Simulation summary

| Compound | System | Functional | Remark | Mean length of the stretching bonds [Å] |
|---|---|---|---|---|
| Si(100)-(2×1), with one NH2 and one H on each dimer, and every NH2 on the same side of the row | band of the Si-N stretch of NH2 bonded to Si (mixed with the motion of the slab's own bonds; one mode per cell) at the reacting site before the step N-H* + SiMe3(NMe2) → N-SiMe3* + HNMe2, 1.2 nm² cell | PBEsol | - | 1.751 |
| amorphous SiO2 surface with 4.1 OH groups per nm² | band of the antisymmetric C-H stretch of CH3 bonded to N (the higher in wavenumber of 2 such; 4 modes per cell) at the reacting site after the step O-H* + SiMe2(NMe2)2 → O-SiMe(NMe2)2* + CH4, 1.5 nm² cell | rev-vdW-DF2 | one small patch, and a learned potential made the glass; the product may have lower forms | 1.101 |